Simulation summary

Compound & Symmetry & Theory & Volume [Å³/atom] \\
\hline
Li2 Pt1 Rh1 & P-6m2 & r²SCAN+rVV10 & 13.2 \\
As1 K1 Sr1 & Pnma & r²SCAN+rVV10 & 33.4 \\